{"compound": "LiLaSb2", "space_group": "P4/nmm", "method": "SevenNet-0 (machine-learned potential)", "elastic stiffness constant C44 [GPa]": 17.98}
{"compound": "tetragonal Sn (tin)", "space_group": "#139", "method": "PBEsol", "elastic stiffness constant C44 [GPa]": 14.75}